First-principles data

compound & system & method & remark & result \\
\hline
initially bare Cu(111), then modified (added H: 6.1 per nm²) & recoil ejection of CuH from the surface, kick along the outward normal to the group CuH as a whole with ligands that it shared with its neighbours, which has 9 Cu-Cu, 1 Cu-H and 2 H-Cu bonds to the surface and whose Cu lies 0.94 Å below the highest atom, 0.66 nm² cell at 0 K, one trajectory after a recoil of 5.365 eV, the departing fragment being the kicked atoms with any ligands that hung on them, less any that have broken away & r2SCAN molecular dynamics & - & rise of the departing fragment (at 13.99 fs) 0.55 Å; rise of the departing fragment (at 27.11 fs) 1.04 Å; rise of the departing fragment (at 40.22 fs) 1.52 Å; rise of the departing fragment (at 55.62 fs) 2.01 Å; rise of the departing fragment (at 75.42 fs) 2.53 Å; rise of the departing fragment (at 99.62 fs) 3.02 Å \\
reconstructed β-Si₃N₄(0001) surface, free of adsorbates & recoil ejection of Si from the surface, kick along the outward normal to the Si atom, which has 3 Si-N bonds to the surface and lies 0.66 Å below the highest atom, 1.50 nm² cell at 0 K, one trajectory after a recoil of 17.81 eV, the departing fragment being the kicked atoms with any ligands that hung on them, less any that have broken away & r2SCAN molecular dynamics & - & rise of the departing fragment (at 44.06 fs) 3.52 Å; rise of the departing fragment (at 58.09 fs) 4.02 Å; rise of the departing fragment (at 76.22 fs) 4.58 Å; rise of the departing fragment (at 87.84 fs) 5.04 Å \\
amorphous SiO₂ bearing OH, reconstructed and then loaded with 0.7 HF per square nanometre & recoil ejection of SiF(OH) from the surface, 15.68 eV kick of the SiF(OH) group as a whole away from the surface along its normal, attached through 2 Si-O bonds, Si 2.58 Å below the topmost atom, 1.45 nm² cell at 0 K, one trajectory, fragment = kicked atoms with any co-departing ligands, minus dropped ones & r2SCAN molecular dynamics & a learned potential made the glass & rise of the departing fragment (at 154.25 fs) 3.52 Å; rise of the departing fragment (at 191.75 fs) 4.00 Å \\
O/Ru(0001) at a coverage of 1.3 atoms/nm² & recoil ejection of RuO from the surface, outward-normal kick to the whole RuO group incl. shared ligands, 9 Ru-Ru and 2 O-Ru bonds to the surface, Ru 1.09 Å below the highest atom, 0.76 nm² cell, 0 K, single trajectory at 10.3 eV recoil, departing fragment = kicked atoms plus ligands still attached, minus any that broke away & r2SCAN molecular dynamics & - & rise of the departing fragment (at 167.72 fs) 3.50 Å \\
initially clean a-HfO₂ carrying 0.8 HCl per square nanometre & recoil ejection of HfCl from the surface, 25.37 eV kick of the HfCl group as a whole away from the surface along its normal, attached through 5 Hf-O bonds, Hf 2.21 Å below the topmost atom, 1.19 nm² cell at 0 K, one trajectory, fragment = kicked atoms with any co-departing ligands, minus dropped ones & r2SCAN molecular dynamics & may be off, as the trajectory didn't conserve energy well; a learned potential made the glass & rise of the departing fragment (at 98.8 fs) 3.50 Å; rise of the departing fragment (at 118.3 fs) 4.01 Å; rise of the departing fragment (at 140.8 fs) 4.52 Å; rise of the departing fragment (at 163.3 fs) 5.01 Å; rise of the departing fragment (at 188.8 fs) 5.52 Å; rise of the departing fragment (at 214.3 fs) 6.01 Å \\
hydroxylated wurtzite ZnO(0001), with 5.6 bridging OH per nm² & recoil ejection of Zn from the surface, kick along the outward normal to the Zn atom, which has 4 Zn-O bonds to the surface and lies 2.37 Å below the highest atom, 1.08 nm² cell at 0 K, one trajectory after a recoil of 12.24 eV, the departing fragment being the kicked atoms with any ligands that hung on them, less any that have broken away & r2SCAN molecular dynamics & - & rise of the departing fragment (at 91.23 fs) 3.53 Å; rise of the departing fragment (at 109.23 fs) 4.04 Å; rise of the departing fragment (at 127.23 fs) 4.51 Å \\
H/Mo(110) at a coverage of 21.5 atoms/nm² & recoil ejection of MoH from the surface, outward-normal kick to the whole MoH group incl. shared ligands, 10 Mo-Mo, 3 Mo-H and 1 H-Mo bonds to the surface, Mo 1.17 Å below the highest atom, 0.84 nm² cell, 0 K, single trajectory at 10.29 eV recoil, departing fragment = kicked atoms plus ligands still attached, minus any that broke away & r2SCAN molecular dynamics & - & rise of the departing fragment (at 13.2 fs) 0.58 Å; rise of the departing fragment (at 23.99 fs) 1.02 Å; rise of the departing fragment (at 36.86 fs) 1.51 Å; rise of the departing fragment (at 52.11 fs) 2.05 Å; rise of the departing fragment (at 67.51 fs) 2.53 Å; rise of the departing fragment (at 87.31 fs) 3.04 Å \\
Cl/W(110) at a coverage of 7.1 atoms/nm² & recoil ejection of W from the surface, kick along the outward normal to the W atom, which has 10 W-W and 2 W-Cl bonds to the surface and lies 1.93 Å below the highest atom, 0.85 nm² cell at 0 K, one trajectory after a recoil of 13.18 eV, the departing fragment being the kicked atoms with any ligands that hung on them, less any that have broken away & r2SCAN molecular dynamics & - & rise of the departing fragment (at 157.51 fs) 3.51 Å; rise of the departing fragment (at 202.17 fs) 4.02 Å; rise of the departing fragment (at 260.22 fs) 4.52 Å; rise of the departing fragment (at 367.31 fs) 5.00 Å \\